Computed values

Within r2SCAN, Ni3AuSn2Bi (space group P1) is found to have a calculated band gap of 0.00 eV.

Within HSE03, Mn$_2$Au$_4$Pd$_3$ (space group #12) (remark: not the ground state) is found to have a calculated band gap of 0.00 eV.

Within optB88-vdW, a thin (001)-oriented layer of BaIr$_4$In$_6$ (roughly 10 angstroms thick, using the ordered phase's crystallographic axes, outermost indium atoms replaced by gallium) is found to have a calculated band gap of 0.00 eV.

The (100) surface of BaSr8Ca4 (space group I4/m) (22.1 Å film) was studied in HSE03, where its calculated band gap equals 0.00 eV.

A thin (100)-oriented layer of CaAl$_2$Se$_4$ (~7 Å thick, indexed on the ordered crystal's axes) was studied in HSE06, where its calculated band gap equals 3.95 eV.

Within HSE06, a thin (110)-oriented layer of W$_2$IrRh (thickness ~8 Å, Cu replacing the outermost Rh atoms) is found to have a calculated band gap of 0.00 eV.

Within HSE06, the (110) surface of CaAg2In (space group Fm-3m) (4.9 Å film) is found to have a calculated band gap of 0.00 eV.

Within HSE06, a thin (11$\bar{2}$0)-oriented layer of Ni$_2$Ga$_2$Al (roughly 8 angstroms thick, using the ordered phase's crystallographic axes, outermost aluminum atoms replaced by tin) is found to have a calculated band gap of 0.00 eV.